Calculated properties

Q: What does r²SCAN give for Tb3WO6(BO3) (P63)?
A: The Tb 5d orbital occupancy per atom is 1.1, the Tb 5d-band center vs. VBM (occupied states) is -2.67 eV, the W 5d orbital occupancy per atom is 3.0, the W 5d-band center vs. VBM (occupied states) is -4.07 eV, the B 2p orbital occupancy per atom is 1.0 and the B 2p-band center vs. VBM (occupied states) is -4.31 eV.

Q: What does r²SCAN+U give for CuMg4O5 (I4/mmm)?
A: The Cu 3d orbital occupancy per atom is 9.2, the occupied Cu 3d band centre relative to EF is -4.57 eV, the O 2p orbital occupancy per atom is 5.5 and the occupied O 2p band centre relative to EF is -4.27 eV.

Q: What does r²SCAN give for UCoSi2 (Cmcm)?
A: The U 6d orbital occupancy per atom is 3.0, the occupied U 6d band centre relative to EF is -3.24 eV, the U 5f orbital occupancy per atom is 2.9, the occupied U 5f band centre relative to EF is -0.70 eV, the Co 3d orbital occupancy per atom is 8.0 and the occupied Co 3d band centre relative to EF is -1.93 eV.

Task: estimate the r²SCAN+rVV10 result for Cs2CdHfTe4 (Fddd).
Answer: Cs 5p orbital occupancy per atom 6.0, Cs 5p-band center vs. VBM (occupied states) -8.30 eV, Cd 4d orbital occupancy per atom 10, Cd 4d-band center vs. VBM (occupied states) -8.26 eV, Hf 5d orbital occupancy per atom 2.9 and Te 5s orbital occupancy per atom 1.8

Q: What does r²SCAN give for Rb3Ag2HP4O14 (P-1)?
A: The Rb 4p orbital occupancy per atom is 6.0, the Rb 4p-band center vs. VBM (occupied states) is -8.90 eV, the Ag 4d orbital occupancy per atom is 9.4, the Ag 4d-band center vs. VBM (occupied states) is -2.81 eV, the H 1s orbital occupancy per atom is 0.4 and the H 1s-band center vs. VBM (occupied states) is -8.49 eV.

Task: estimate the r²SCAN result for Bi2ZnO5 (Pbca).
Answer: Bi 6s orbital occupancy per atom 1.4, Bi 6s-band center vs. VBM (occupied states) -8.75 eV, Bi 6p orbital occupancy per atom 1.2, Bi 6p-band center vs. VBM (occupied states) -3.90 eV, Zn 3d orbital occupancy per atom 9.9 and Zn 3d-band center vs. VBM (occupied states) -4.55 eV

Q: What does r²SCAN+U give for ZnV2O4 (P1)?
A: The Zn 3d orbital occupancy per atom is 9.9, the Zn 3d-band center vs. VBM (occupied states) is -6.09 eV, the V 3d orbital occupancy per atom is 3.1, the V 3d-band center vs. VBM (occupied states) is -2.60 eV, the O 2p orbital occupancy per atom is 5.1 and the O 2p-band center vs. VBM (occupied states) is -4.73 eV.

Task: estimate the r²SCAN+rVV10 result for La3BiN (P-1).
Answer: Bi 6p orbital occupancy per atom 3.6, occupied Bi 6p band centre relative to EF -2.44 eV, N 2p orbital occupancy per atom 3.8 and occupied N 2p band centre relative to EF -3.35 eV

Task: estimate the r²SCAN result for Zr9Cu2P4 (P4/mbm).
Answer: Zr 4d orbital occupancy per atom 3.2, occupied Zr 4d band centre relative to EF -1.79 eV, Cu 3d orbital occupancy per atom 9.6, occupied Cu 3d band centre relative to EF -3.71 eV, P 3p orbital occupancy per atom 3.8 and occupied P 3p band centre relative to EF -4.09 eV

Q: What does r²SCAN give for Mg2Au6Sn (C2/m)?
A: The Au 5d orbital occupancy per atom is 9.8, the occupied Au 5d band centre relative to EF is -4.76 eV, the Sn 5s orbital occupancy per atom is 1.7, the occupied Sn 5s band centre relative to EF is -7.42 eV, the Sn 5p orbital occupancy per atom is 3.0 and the occupied Sn 5p band centre relative to EF is -4.20 eV.

Q: What does r²SCAN give for La6Rh3Cu (P2_1/m)?
A: The La 5d orbital occupancy per atom is 2.1, the occupied La 5d band centre relative to EF is -1.92 eV, the La 4f orbital occupancy per atom is 0.2, the occupied La 4f band centre relative to EF is -2.14 eV, the Rh 4d orbital occupancy per atom is 8.3 and the occupied Rh 4d band centre relative to EF is -2.75 eV.

Q: What does r²SCAN give for Ti5CoSb2 (I4/mcm)?
A: The Sb 5p orbital occupancy per atom is 3.8 and the occupied Sb 5p band centre relative to EF is -3.83 eV.

Q: What does r²SCAN+U give for Ca2TiMoO6 (P-1)?
A: The Ti 3d orbital occupancy per atom is 1.9, the Ti 3d-band center vs. VBM (occupied states) is -4.41 eV, the Mo 4d orbital occupancy per atom is 3.8, the Mo 4d-band center vs. VBM (occupied states) is -4.05 eV, the O 2p orbital occupancy per atom is 5.1 and the O 2p-band center vs. VBM (occupied states) is -3.67 eV.

Task: estimate the r²SCAN result for Ba2Au6SnSb (C2/m).
Answer: Sn 5p orbital occupancy per atom 3.2, occupied Sn 5p band centre relative to EF -3.20 eV, Sb 5s orbital occupancy per atom 1.8, occupied Sb 5s band centre relative to EF -9.60 eV, Sb 5p orbital occupancy per atom 3.9 and occupied Sb 5p band centre relative to EF -3.41 eV

Task: estimate the r²SCAN+rVV10 result for BaCdOTe (P6_3mc).
Answer: Te 5s orbital occupancy per atom 1.9, Te 5s-band center vs. VBM (occupied states) -10.52 eV, Te 5p orbital occupancy per atom 5.2 and Te 5p-band center vs. VBM (occupied states) -1.82 eV

Task: estimate the r²SCAN+U result for MnSeO3 (P2_1/c).
Answer: Mn 3d orbital occupancy per atom 5.2, Mn 3d-band center vs. VBM (occupied states) -2.13 eV, Se 4p orbital occupancy per atom 2.1, Se 4p-band center vs. VBM (occupied states) -5.65 eV, O 2p orbital occupancy per atom 5.0 and O 2p-band center vs. VBM (occupied states) -3.66 eV

Q: What does r²SCAN+U give for KNa2NpO4 (Fmmm)?
A: The K 3p orbital occupancy per atom is 5.9, the K 3p-band center vs. VBM (occupied states) is -12.90 eV, the Np 6d orbital occupancy per atom is 1.6, the Np 6d-band center vs. VBM (occupied states) is -3.61 eV, the Np 5f orbital occupancy per atom is 3.7 and the Np 5f-band center vs. VBM (occupied states) is -1.50 eV.

Q: What does r²SCAN give for Fe2Pd5Pt4 (P2/m)?
A: The Fe 3d orbital occupancy per atom is 6.4, the occupied Fe 3d band centre relative to EF is -3.62 eV, the Pd 4d orbital occupancy per atom is 9.3, the occupied Pd 4d band centre relative to EF is -2.58 eV, the Pt 5d orbital occupancy per atom is 9.0 and the occupied Pt 5d band centre relative to EF is -3.29 eV.

Q: What does r²SCAN give for Nb2Cr4Si3C3 (C2/c)?
A: The Nb 4d orbital occupancy per atom is 4.2, the occupied Nb 4d band centre relative to EF is -3.70 eV, the Cr 3d orbital occupancy per atom is 5.2, the occupied Cr 3d band centre relative to EF is -2.88 eV, the Si 3p orbital occupancy per atom is 2.8 and the occupied Si 3p band centre relative to EF is -4.89 eV.

Q: What does r²SCAN give for Ta2PtAl3 (R-3m)?
A: The Ta 5d orbital occupancy per atom is 4.1, the occupied Ta 5d band centre relative to EF is -1.94 eV, the Pt 5d orbital occupancy per atom is 8.9, the occupied Pt 5d band centre relative to EF is -4.64 eV, the Al 3p orbital occupancy per atom is 2.4 and the occupied Al 3p band centre relative to EF is -4.07 eV.

Task: estimate the r²SCAN+rVV10 result for Sb (I4_1/amd).
Answer: Sb 5s orbital occupancy per atom 1.8, occupied Sb 5s band centre relative to EF -9.17 eV, Sb 5p orbital occupancy per atom 3.1 and occupied Sb 5p band centre relative to EF -3.31 eV

Task: estimate the r²SCAN result for C15 GdNi2.
Answer: Gd 5d orbital occupancy per atom 2.4, occupied Gd 5d band centre relative to EF -2.69 eV, Gd 4f orbital occupancy per atom 7.1, occupied Gd 4f band centre relative to EF -5.06 eV, Ni 3d orbital occupancy per atom 8.8 and occupied Ni 3d band centre relative to EF -1.95 eV

Task: estimate the r²SCAN result for YPd7Bi2 (I4/mmm).
Answer: Y 4d orbital occupancy per atom 2.0, occupied Y 4d band centre relative to EF -3.00 eV, Pd 4d orbital occupancy per atom 9.4, occupied Pd 4d band centre relative to EF -2.92 eV, Bi 6s orbital occupancy per atom 1.7 and occupied Bi 6s band centre relative to EF -11.48 eV

Q: What does r²SCAN give for Sr2Ca6RhAg (Fm-3m)?
A: The Rh 4d orbital occupancy per atom is 9.2, the occupied Rh 4d band centre relative to EF is -2.05 eV, the Ag 4d orbital occupancy per atom is 9.9 and the occupied Ag 4d band centre relative to EF is -5.25 eV.

Task: estimate the r²SCAN result for ZrTiRh6 (P6_3/mmc).
Answer: Zr 4d orbital occupancy per atom 3.0, occupied Zr 4d band centre relative to EF -3.08 eV, Ti 3d orbital occupancy per atom 2.7, occupied Ti 3d band centre relative to EF -2.09 eV, Rh 4d orbital occupancy per atom 8.2 and occupied Rh 4d band centre relative to EF -2.77 eV

Task: estimate the r²SCAN result for Ta2V4Zn3N3 (C2/c).
Answer: Ta 5d orbital occupancy per atom 3.9, occupied Ta 5d band centre relative to EF -3.00 eV, V 3d orbital occupancy per atom 3.9, occupied V 3d band centre relative to EF -2.67 eV, Zn 3d orbital occupancy per atom 9.9 and occupied Zn 3d band centre relative to EF -7.57 eV

Q: What does r²SCAN give for FeCo6 (R-3)?
A: The Fe 3d orbital occupancy per atom is 6.7, the occupied Fe 3d band centre relative to EF is -3.15 eV, the Co 3d orbital occupancy per atom is 7.7 and the occupied Co 3d band centre relative to EF is -3.25 eV.

Q: What does r²SCAN give for HfAu4In (C2/m)?
A: The Hf 5d orbital occupancy per atom is 3.1, the occupied Hf 5d band centre relative to EF is -3.44 eV, the Au 5d orbital occupancy per atom is 9.6, the occupied Au 5d band centre relative to EF is -5.23 eV, the In 5s orbital occupancy per atom is 1.3 and the occupied In 5s band centre relative to EF is -6.09 eV.

Q: What does r²SCAN give for ZrIr (Pm-3m)?
A: The Zr 4d orbital occupancy per atom is 3.0, the occupied Zr 4d band centre relative to EF is -3.55 eV, the Ir 5d orbital occupancy per atom is 8.0 and the occupied Ir 5d band centre relative to EF is -3.49 eV.

Q: What does r²SCAN+rVV10 give for CsAgGa2Cl8 (P-3)?
A: The Cs 5p orbital occupancy per atom is 6.0, the Cs 5p-band center vs. VBM (occupied states) is -6.69 eV, the Ag 4d orbital occupancy per atom is 9.9, the Ag 4d-band center vs. VBM (occupied states) is -1.37 eV, the Ga 4s orbital occupancy per atom is 0.9 and the Ga 4s-band center vs. VBM (occupied states) is -8.50 eV.

Task: estimate the r²SCAN+rVV10 result for LiAlBr4 (P-42c).
Answer: Al 3p orbital occupancy per atom 1.6, Br 4p orbital occupancy per atom 5.4 and Br 4p-band center vs. VBM (occupied states) -1.37 eV

Task: estimate the r²SCAN+rVV10 result for La5Sn2Se2 (Cmce).
Answer: Sn 5p orbital occupancy per atom 2.8, occupied Sn 5p band centre relative to EF -1.99 eV, Se 4p orbital occupancy per atom 4.5 and occupied Se 4p band centre relative to EF -4.31 eV